Simulation summary

* TaZrAl4 (space group F-43m): DFT (LDA) calculated band-gap energy 0.00 eV
* UNi2P2 (space group I4/mmm): HISS calculated band-gap energy 0.00 eV